compound; system; method; remark; result
vacuum-separated Hf0.5Zr0.5O2 (101) slab containing 5 cation planes and constructed from the tetragonal structure (space group P42/nmc); orientation given in the axes of a 3.6 × 3.6 × 5.2 Å cell, Hf planes alternating with Zr planes, 6 H2O per surface, in-plane cell area 45 Å²; one-shot HSE06 on r2SCAN+rVV10 orbitals and geometries; not checked against measurements; "E_rel w.r.t. monoclinic P21/c bulk and H2O(g) at 0 K -40.9 meV per cation; total energy of the corresponding bulk phase relative to the bulk m-phase (P21/c) 125.9 meV per cation"
M-phase (P21/c) ZrO2 (001) film with 6 layers of metal ions and vacuum on both sides; adsorbate density 2 H2O/27 Å² on each face; LDA on r2SCAN+rVV10 geometries; not checked against measurements; E_rel w.r.t. monoclinic P21/c bulk and H2O(g) at 0 K -108.4 meV per cation
vacuum-separated HfO2 (101) slab containing 5 cation planes and constructed from the tetragonal structure (space group P42/nmc); planes indexed using lattice constants 3.6, 3.6, 5.2 Å, after adsorption of 6 H2O on each face of the 45 Å² cell; r2SCAN+rVV10; not checked against measurements; "E_rel w.r.t. monoclinic P21/c bulk and H2O(g) at 0 K -112.8 meV per cation; total energy of the corresponding bulk phase relative to the bulk m-phase (P21/c) 127.8 meV per cation"